Calculated properties

r²SCAN+rVV10 predicts that tricarbonyl(trimethylenemethane)ruthenium adsorbed on a full inhibitor layer of diethyl sulfide (bound by Et2S → C2H5S* + C2H5*; 2.5 per nm²), less one molecule per cell, on clean Ru(0001) (1.57 nm² cell) (remark: not checked against measurements; the inhibitors move aside, over an unknown barrier) has a ΔE_ads for the molecularly adsorbed state (negative = stable) of -3.70 eV.